First-principles data

AlN(10-10) covered by ScAu / r²SCAN / interface energy 0.71 J m-2
trigonal Ge2Sb2Te5(0001)/trigonal BaMg2Sb2(0001) junction / r²SCAN+rVV10 with HSE06 band edges / hole barrier from the film into the substrate -0.37 eV / electron barrier from the substrate into the film -1.21 eV
P63mc GaN(11-20) on P-43m Cu3TaSe4(110) / r²SCAN+rVV10 / interface separation energy 0.76 J m-2 / minimum interfacial distance 1.92 Å / interface dipole potential step ΔV -0.14 eV
Ni(001) on NaF(001) (rock salt structure) / r²SCAN+rVV10 with HSE06 band edges / Schottky barrier height for electrons 3.42 eV
F-43m CuBr(110) on F-43m AlAs(110) / r²SCAN+rVV10 (remark: not checked against measurements) / hole barrier from the film into the substrate 0.37 eV / electron barrier from the substrate into the film -0.43 eV
In0.9375Al0.0625As0.5P0.5/In0.875Ga0.125P interface on a (001) InP substrate / HSE06+SOC / electron barrier from the first layer into the second layer 0.153 eV / hole barrier from the first layer into the second layer 0.220 eV / calculated energy gap of the first layer 0.972 eV / calculated energy gap of the second layer 1.345 eV
tetragonal La2Pd2O5(100)/hexagonal WSe2(0001) / r²SCAN+rVV10 / interface separation energy 0.40 J m-2 / minimum interfacial distance 2.98 Å / interface dipole potential step ΔV -0.12 eV
Ge with an amorphous TiZrO4 overlayer / r²SCAN with hybrid band edges (remark: a learned potential made the glass; this method failed its lab check) / conduction band offset (CBO, barrier for electrons) 1.572 eV / valence band offset (VBO, barrier for holes) 2.846 eV
Nb(110) on X2 oxyorthosilicate-type Y2SiO5(−111) / r²SCAN+rVV10 / vertical distance across the interface 1.50 Å
InP(110) covered by Hf2Cu / r²SCAN / interface energy -1.07 J m-2
GaN with an amorphous Sc0.7Y0.3O1.5 overlayer / dielectric-dependent PBE0 (remark: a learned potential made the glass) / calculated insulator band gap 5.824 eV
MoSeTe/HfS2 heterobilayer / r²SCAN+rVV10 with HSE06 band edges (remark: unreliable, as it has next to no gap; this method failed a lab check: barrier for holes) / hole barrier from the bottom layer into the top layer -1.743 eV